Simulation summary

We ran EAM (force field) on Ag6MgTa (space group P4/mmm) and found that its elastic constant C11 is 78.39 GPa, its elastic constant C12 is 85.23 GPa, its elastic constant C13 is 75.30 GPa, its elastic constant C33 is 93.75 GPa and its elastic constant C44 is 39.70 GPa. We ran MACE-MPA-0 (machine-learned potential) on B2Ba2CdO6 (space group R-3m) and found that its elastic constant C11 is 68.15 GPa, its elastic constant C12 is 200.2 GPa, its elastic constant C13 is 48.43 GPa, its elastic constant C33 is 90.07 GPa and its elastic constant C44 is -0.77 GPa. When Cl2IRb (space group P63/mmc) is calculated with SOGGA11, the elastic constant C11 is 8.89 GPa, the elastic constant C12 is 5.24 GPa, the elastic constant C13 is 7.49 GPa, the elastic constant C33 is 17.66 GPa and the elastic constant C44 is -0.58 GPa. We ran PET-OMat-S (machine-learned potential) on Al5PtTi4 (space group P4/m) and found that its elastic constant C11 is 203.3 GPa, its elastic constant C12 is 44.89 GPa, its elastic constant C13 is 94.99 GPa, its elastic constant C33 is 179.0 GPa and its elastic constant C44 is 74.08 GPa.